Simulation summary

Compound	Space group	System	Method	Remark	Result
Ba₃Ir₄Ge₁₆	Fmmm, no. 69	neutral V(Ge) center (site 1 of 4), 46-atom host supercell	DFT-r2SCAN	-	mean radial shift ⟨Δr⟩ of the defect's first neighbours (negative if inward) 0.078 Å; maximum change in position of a host atom 0.119 Å
WMoSi4C6	P3m1	Bi substituting for Si (site 1 of 4), 1 in 16	DFT-HSE06	-	electronic density of states near the Fermi level (within about 0.4 eV) 0.247 states/eV per atom
hcp Ba	P63/mmc	(10-10) surface, 3.8 Å film	MACE-MPA-0 (machine-learned potential)	doubtful	surface energy 0.31 J/m²
MgY₃C	Pm3̄m, no. 221	neutral V(C) center, 40-atom cell, chemical potentials of the pure elements	DFT-r2SCAN	-	ΔEf 1.21 eV